Formula, Symmetry, System, Method, Remark, Result
NiAl, #221, "randomly distributed C interstitials, 6.1 per 100 lattice sites, begun on the site that a learned potential chose", r2SCAN on PBEsol geometries, the interstitials may not be on their most stable site; many interstitials left their starting site, density of states at the Fermi level 0.35 states/(eV atom)
formation of CH2C(CH2)NH2* and H* from CH3C(CH2)NH2* on the Mo/N-terminated β-Mo2N(001) slab, -, -, harmonic transition-state theory on rev-vdW-DF2, this method missed its lab check on barriers; the program warned about an electronic state, "log10 of the backward rate constant in s⁻¹ (300 °C, per site at unit coverages) 4.6"
"Ni adatom on a free-standing 1H-MoS2 monolayer with a single top-side S vacancy, biaxially stretched by 2%", -, -, r2SCAN+rVV10, this method missed its lab check, "binding energy (at its deepest site, against the free atom, positive if bound) 4.32 eV; energy relative to the free atom (at the transition state for passing through) -1.22 eV; energy relative to bulk Ni (at its deepest site) 0.53 eV; energy relative to bulk Ni (at the transition state for passing through) 3.63 eV; energy relative to an adatom on the pristine sheet (at its deepest site) -0.97 eV; energy relative to an adatom on the pristine sheet (at the transition state for passing through) 2.14 eV"
H3O⁺-assisted cleavage of the Hf–O bond by HF in water for the Hf(OH)3-OHf(OH)3 cluster model of HfO2, -, "3 further explicit waters, etchant at 1 mol/L, its parts already together, a path on which the metal first binds the new group", ωB97M-V/SMD//B3LYP-D4, "this method missed its lab check; the metal has fewer neighbors than in many solids, so may react far more easily than its film; the metal may hold too few waters; ωB97M-V's barriers on metals are below measured ones; forms with a further bridge, which can be much lower, were left out", gas-phase electronic part of the Gibbs energy barrier at 25 °C 93.6 kJ/mol; continuum solvation part of the Gibbs energy barrier at 25 °C -29.1 kJ/mol; zero-point part of the Gibbs energy barrier at 25 °C 1.6 kJ/mol; thermal enthalpy part of the Gibbs energy barrier at 25 °C -2.4 kJ/mol; entropic (-TΔS) part of the Gibbs energy barrier at 25 °C 3.9 kJ/mol